DFT results

r2SCAN+rVV10 run on ordered In0.2Al0.8As0.2Sb0.8 [I-4], under 1 GPa pressure finished: electron effective mass m* = 0.30 m₀
DFT (PBEsol) run on ordered Ag2Si0.5Ge0.5S3 [Cm], under 8 GPa pressure finished: electron effective mass m* = 0.42 m₀
DFT-LDA run on ordered Rb0.5K0.5CO [Cmcm], +3% uniaxial deformation along [010], cell otherwise fixed finished: electron effective mass m* = 0.64 m₀
HSE06 hybrid DFT run on Ca1 O3 Zn2 [Immm], keeping the SrZn2O3 lattice finished: electron effective mass m* = 0.29 m₀
MS1 run on Ge1 Pd1 S4 [P2/m] finished: electron effective mass m* = 0.39 m₀
GLLB-SC run on Y2SnTe4 [Cm], at 2 GPa finished: electron effective mass m* = 0.36 m₀
r2SCAN meta-GGA run on BaGa4O7 [Pmn21], -0.5% biaxial strain in the (001) plane finished: electron effective mass m* = 0.35 m₀
rVV10 run on C6H16Al2Cl4N2 [P-1], under 0.5 GPa pressure finished: electron effective mass m* = 1.00 m₀
DFT-LDA run on C8H10N2 [P2_1/c] finished: electron effective mass m* = 1.61 m₀
DFT (PBEsol) run on MgAl2O4 spinel [Fd-3m], -1.5% biaxial strain in the (110) plane, other dimensions held finished: electron effective mass m* = 0.38 m₀
rVV10 run on C16H12N2O8PtS4 [P-1] finished: electron effective mass m* = 1.45 m₀
DFT (PBEsol) run on Ag7 F31 Zr6 [R-3] finished: electron effective mass m* = 0.68 m₀
PBEsol+U run on cesium hexafluoroscandate (Cs3ScF6) [Fm-3m] finished: electron effective mass m* = 0.46 m₀
DFT (PBEsol) run on Ag2 Cl6 In1 Li1 [R3] finished: electron effective mass m* = 0.38 m₀
DFT-LDA run on SrCaPb [Pnma], +1.2% shear strain between [010] and [001] (remark: doubtful: the gap is so narrow that the bands may be inverted) finished: electron effective mass m* = 0.13 m₀
BLYP run on Br3 Cd3 Sb1 [Pm] finished: electron effective mass m* = 0.11 m₀
SCAN run on ordered Ga0.2Al0.8P [I-4m2] (remark: doubtful) finished: electron effective mass m* = 0.33 m₀
HSE12s run on In2 Mg2 O5 [P6_3/mmc] finished: electron effective mass m* = 0.31 m₀
DFT-LDA run on CdGe2Br6 [C2/m] finished: electron effective mass m* = 0.44 m₀
r2SCAN+D3(BJ) run on C3H20N4Se10 [Fmm2], keeping the C3H20N4S10 lattice finished: electron effective mass m* = 0.90 m₀
AM05 run on B1 Ba2 Br1 O3 [P321] finished: electron effective mass m* = 0.49 m₀
SCC-DFTB+LJ (tight binding) run on C30H18 [P2_1/c], under 4 GPa pressure (remark: doubtful) finished: electron effective mass m* = 3.82 m₀
mTASK run on C6H8B2O4 [P-1], +1.2% biaxial strain in the (010) plane finished: electron effective mass m* = 2.00 m₀
DFT (PBEsol) run on O8 Si3 Ti1 [P2/m], +0.5% biaxial strain parallel to (001) (remark: doubtful) finished: electron effective mass m* = 1.09 m₀
r2SCAN meta-GGA run on Ca1 Nb1 O6 V1 [P-1], ordered, space group P-1, 67% unlike pairs (remark: doubtful) finished: electron effective mass m* = 2.03 m₀
DFT (PBEsol) run on Br1 H1 N2 Sr4 [R-3m] finished: electron effective mass m* = 0.78 m₀
DFT-LDA run on C2H4As4 [Cc] finished: electron effective mass m* = 0.70 m₀
DFT (PBEsol) run on LiAgSiSSe2 [P21] finished: electron effective mass m* = 0.26 m₀
r2SCAN+D3(BJ) run on Br6 Cd1 K2 Sn1 [R3] finished: electron effective mass m* = 0.40 m₀
GLLB-SC run on TlHBr2 [I4/mcm], +3% shear strain between [110] and [001] finished: electron effective mass m* = 0.36 m₀
HLE17 run on ScTaN2O [P4mm], at 10 GPa finished: electron effective mass m* = 0.33 m₀
DFT (PBEsol) run on KPtO6I [P312] (remark: doubtful) finished: electron effective mass m* = 1.22 m₀